| formula | space group | theory | remark | magnetization M [μ_B/atom] |
|---|---|---|---|---|
| CrSeI | No. 59 | r2SCAN+rVV10 | the magnetic order is undecided | 1.00 |
| NaLaTc2O6 | Pmn21 | HSE06 | - | 0.00 |
| Mg3Ta2N4 | Pmn21 | r²SCAN | - | 0.00 |
| tin ruthenium selenide Sn2RuSe6 | No. 148 | r2SCAN+rVV10 | - | 0.00 |
| NiPd2Cu intermetallic | No. 123 | r²SCAN | - | 0.33 |
| bismuth copper cobalt oxide Bi2CuCoO6 | No. 12 | r2SCAN+U+rVV10 | - | 0.00 |
| Ca2GaC2N5 | No. 36 | r²SCAN | - | 0.00 |
| manganese palladium fluoride MnPd2F6 | No. 136 | r2SCAN+U | - | 0.00 |